Computed values

| Crystal | Space group | Case | Functional | Remark | Result |
|---|---|---|---|---|---|
| CuIr4La2P3 | No. 115 | calcium on the lanthanum site (Ca_La), 1 in 6 | r2SCAN | - | density of states within about 0.4 eV of the Fermi level 0.332 states/eV per atom |
| Se2TaTe2Zr | No. 164 | neutral interstitial tellurium (Te_i), 24-atom cell | HSE06+D3(BJ) | - | density of states within about 0.4 eV of the Fermi level 0.314 states/eV per atom |
| Ge2MnTe4 | No. 166 | - | r2SCAN | - | density of states within about 0.4 eV of the Fermi level 0.365 states/eV per atom; spin polarisation near the Fermi level 52.29 %; largest spin moment on one atom 4.003 μB |
| AlN2Ti3 MAX phase | - | - | AM05 | - | density of states within about 0.4 eV of the Fermi level 0.466 states/eV per atom |
| Fe4HfTa | No. 216 | niobium on the tantalum site (Nb_Ta), 25% Nb | HISS | - | density of states within about 0.4 eV of the Fermi level 0.326 states/eV per atom; spin polarisation near the Fermi level 72.70 %; net spin moment of the cell 35.81 μB; largest spin moment on one atom 3.123 μB |
| Rh3W | No. 194 | palladium on the rhodium site (Pd_Rh), 1 in 18 | r2SCAN | doubtful: the average over energy may be far from the value at the Fermi level itself, and can even change the other way | density of states within about 0.4 eV of the Fermi level 0.693 states/eV per atom |
| C7Nb4Ta3 | No. 166 | titanium on the tantalum site (Ti_Ta) (site 2 of 2), 11.1% Ti | PBEsol | - | density of states within about 0.4 eV of the Fermi level 0.336 states/eV per atom |
| CrMo2NPt | No. 123 | - | r2SCAN+rVV10 | doubtful | density of states within about 0.4 eV of the Fermi level 0.725 states/eV per atom; spin polarisation near the Fermi level -0.29 %; largest spin moment on one atom 2.153 μB |